Computed values

According to r2SCAN on HSE06 geometries, a Si antisite on the C site neighboring vanadium at the Si position in 4H-SiC (space group #186) (4H polytype, charge +2, spin 1/2, on the hexagonal site of C and the hexagonal site of Si, about Cs symmetry, nucleus: Si with 4 C at 1.82 to 1.95 Å and 1 V at 2.42 Å, 2.42 Å from the atom with the most spin, mean of 2 alike) has a net spin within the atom's Voronoi cell of 0.010 electrons. At the DD-PBE0 on HSE06 geometries level, a F–La defect pair (F$_\text{O}$–La$_\text{Zr}$) in ordered Hf$_{0.5}$Zr$_{0.5}$O$_{2}$ (space group #7) (polar orthorhombic phase, Hf and Zr in alternate (001) planes, charge +1, spin 1/2, on the O site with 2 Hf and 1 Zr at a mean 2.11 Å, about C1 symmetry, nucleus: Hf with 7 O at 2.01 to 2.33 Å, 2.09 Å from the atom with the most spin) (remark: a lower, rearranged state exists) shows a net spin within the atom's Voronoi cell of -0.011 electrons. At the DD-PBE0 on HSE06 geometries level, a Sn–Cu defect pair (Sn$_\text{Si}$–Cu$_\text{i}$) in Si-I (charge 0, spin 1/2, about C2v symmetry, nucleus: Cu with 9 Si at 2.44 to 2.79 Å and 1 Sn at 2.77 Å, part of the defect and with the most spin) (remark: probably depends on the cell's size) shows a net spin within the atom's Voronoi cell of 0.099 electrons. According to DFT-HSE06, a Cr substitutional (Cr$_\text{Ge}$) in diamond-cubic Ge (space group #227) (at the measured lattice, charge -1, spin 3/2, about C3v symmetry, nucleus: Ge with 4 Ge at 2.43 to 2.46 Å, 3.96 Å from the atom with the most spin, mean of 3 alike) (remark: may be spin-contaminated; sensitive to the k-mesh) has a net spin within the atom's Voronoi cell of -0.003 electrons, a s-orbital spin population in the atom's PAW sphere of 0.002 electrons and a p-orbital spin population in the atom's PAW sphere of -0.005 electrons. At the DD-PBE0 on HSE06 geometries level, a Sc–Zr defect pair (Sc$_\text{Hf}$–Zr$_\text{Hf}$) in monoclinic HfO$_{2}$ (charge 0, spin 1/2, about C1 symmetry, nucleus: Hf with 7 O at 2.03 to 2.21 Å, 2.14 Å from the atom with the most spin) shows a net spin within the atom's Voronoi cell of -0.013 electrons. At the r2SCAN on HSE06 geometries level, a Ti–Y defect pair (Ti$_\text{Hf}$–Y$_\text{Hf}$) in zircon-type HfSiO$_{4}$ (charge 0, spin 1/2, about C1 symmetry, nucleus: Y with 8 O at 2.20 to 2.43 Å, part of the defect, 2.33 Å from the atom with the most spin) shows a net spin within the atom's Voronoi cell of -0.001 electrons. At the DD-PBE0 on HSE06 geometries level, Rh at the Ga position (Rh$_\text{Ga}$) in α-GaN (charge 0, spin 1, about C3v symmetry, nucleus: Rh with 4 N at 1.99 to 2.07 Å, part of the defect and with the most spin) shows a net spin within the atom's Voronoi cell of 1.255 electrons. According to DFT-HSE06, a Hf–Mg defect pair (Hf$_\text{Zr}$–Mg$_\text{Zr}$) in monoclinic ZrO$_{2}$ (charge -1, spin 1/2, about C1 symmetry, nucleus: Hf with 7 O at 2.05 to 2.23 Å, part of the defect, 2.23 Å from the atom with the most spin) (remark: this charge is never the stable one) has a net spin within the atom's Voronoi cell of -0.012 electrons, a p-orbital spin population in the atom's PAW sphere of -0.001 electrons and a d-orbital spin population in the atom's PAW sphere of -0.012 electrons. At the DFT-HSE06 level, a Si–vacancy defect pair (Si$_\text{La}$–V$_\text{O}$) in hexagonal La$_{2}$O$_{3}$ (charge +2, spin 1/2, on the O site with 6 La at a mean 2.73 Å, about Cs symmetry, nucleus: La with 6 O at 2.33 to 2.66 Å, 3.85 Å from the atom with the most spin, mean of 2 alike) shows a net spin within the atom's Voronoi cell of 0.151 electrons, a s-orbital spin population in the atom's PAW sphere of 0.004 electrons, a p-orbital spin population in the atom's PAW sphere of 0.011 electrons, a d-orbital spin population in the atom's PAW sphere of 0.024 electrons and a f component of the site's PAW-sphere spin magnetisation of 0.007 electrons. At the DFT-HSE06 level, Sb at the Y position (Sb$_\text{Y}$) in cubic Y$_{2}$O$_{3}$ (space group #206) (charge +1, spin 1/2, on the Y site with 6 O at a mean 2.28 Å, about C3 symmetry, nucleus: Y with 6 O at 2.24 to 2.36 Å, 3.52 Å from the atom with the most spin, mean of 3 alike) (remark: this charge is never the stable one) shows a net spin within the atom's Voronoi cell of 0.005 electrons, a d-orbital spin population in the atom's PAW sphere of 0.004 electrons and a f component of the site's PAW-sphere spin magnetisation of 0.001 electrons. At the DD-PBE0 on HSE06 geometries level, Si on N's site next to Si on N's site in beta-Si3N4 (space group P63/m) (charge -1, spin 1/2, on the N site with 3 Si at a mean 1.73 Å and the N site with 3 Si at a mean 1.73 Å, about C1 symmetry, nucleus: Si with 4 Si at 2.17 to 2.25 Å, part of the defect, 2.17 Å from the atom with the most spin) (remark: this charge is never the stable one) shows a net spin within the atom's Voronoi cell of 0.035 electrons. At the r2SCAN on HSE06 geometries level, Re on Si's site in α-quartz SiO2 (space group P3221) (charge +1, spin 1, about C2 symmetry, nucleus: Re with 4 O at 1.82 to 1.83 Å, part of the defect and with the most spin) shows a net spin within the atom's Voronoi cell of 1.327 electrons. According to r2SCAN on HSE06 geometries, a S–vacancy defect pair (S$_\text{P}$–V$_\text{In}$) in cubic InP (space group #216) (charge 0, spin 1, about Cs symmetry, nucleus: In with 4 P at 2.54 to 2.57 Å, 2.56 Å from the atom with the most spin, mean of 2 alike) (remark: the ground state is unsure) has a net spin within the atom's Voronoi cell of 0.001 electrons.